First-principles data

[PBEsol on r2SCAN geometries] added Sb atom in a-Si2N2O, charge state q = +1, electron chemical potential at midgap, average over the cells' most stable sites (remark: not checked against measurements; a learned potential made the glass; the guest binds to a flaw of the glass in some cells; this method may prefer other sites): solution energy referenced to bulk Sb = 2.43 eV, dissolution energy with respect to a free Sb atom = -0.67 eV